Compound	Space group	Theory	Atomic volume [Å³/atom]
W2SiGe3	Amm2	DFT-PBE	15.0